[PBEsol] AgCuO2 [P21/c], (001) surface, 9.6 Å film: surface energy = 0.9 J m⁻²
[HSE06] Y5Bi4Te [I4/m], (100) surface, 9.8 Å film (remark: doubtful): electronic DOS in a window of about ±0.2 eV centered on the Fermi energy = 0.302 states/eV per atom
[HSE06] InAgSeTe [Cc], (010) surface, 13.3 Å thick film: surface energy = 0.3 J m⁻²
[r2SCAN] Ga₂AlN₃ [Cmc2₁], (100) surface, 4.7 Å thick film: conduction band minimum below the vacuum level = 3.8 eV
[MS1] InLaCa₂S₄ [P2/m] (remark: doubtful: the gap is so narrow that the bands may be inverted): directionally averaged hole effective mass (harmonic mean) = 0.529 m0
[r2SCAN+D3(BJ)] Hf3TaS2Te5Se [Pm]: volume per atom = 27 Å³/atom
[rVV10] bismuth selenobromide (BiSeBr) [P3m1], two-dimensional crystal, 2L: m_e* = 0.29 m0
[r2SCAN+rVV10] 1T-platinum disulfide [P3̄m1] (remark: doubtful: the k-mesh, or the interpolation on it, may be too coarse): c = 5.206 angstrom; vs lab value: a = 3.54, c = 5.02 Å (CdI2 type (C6))